Crystal; Case; Functional; Remark; Result
a free-standing (001) film of 4 cation layers cut from monoclinic (P21/c) ZrO2; with 2 × (O replaced by 2 F) on each face per 27 Å² cell; one-shot HSE06 on r2SCAN+rVV10 orbitals and geometries; "not checked against measurements; the k-mesh can miss a band edge"; "E_vac − E_VBM averaged over both surfaces 10.25 eV; EA (average of both surfaces) 4.55 eV; calculated band-gap energy (counting any surface states) 5.70 eV"
a free-standing (001) film of 4 cation layers cut from polar orthorhombic (Pca21) HfO2; polar axis c, 1×2 cell, with 1 × (O²⁻ added on the positive face and O²⁻ taken off on the negative face) per 52 Å² cell, faces named by its polarization as cut; one-shot HSE06 on r2SCAN+rVV10 orbitals and geometries; "not checked against measurements; the film left that phase as it relaxed, and what it became depends on the search; the k-mesh can miss a band edge"; "ionization potential of the positively poled surface 8.17 eV; ionization energy of the negative polar surface 7.88 eV; electron affinity of the positive polar surface 3.27 eV; electron affinity of the negative polar surface 2.98 eV; calculated band-gap energy (counting any surface states) 4.90 eV"
freestanding (110)-oriented Hf₀.₅Zr₀.₅O₂ thin film 8 cation layers thick, cut from the ferroelectric orthorhombic Pca2_1 phase; polar axis c, Hf and Zr in alternate planes, with 3 × (O replaced by NH) on each face per 37 Å² cell; HSE06 on r2SCAN+rVV10 geometries; "not checked against measurements; sensitive to the arrangement of H; the k-mesh can miss a band edge"; "E_vac − E_VBM averaged over both surfaces 5.98 eV; EA (average of both surfaces) 1.43 eV; calculated band-gap energy (counting any surface states) 4.56 eV"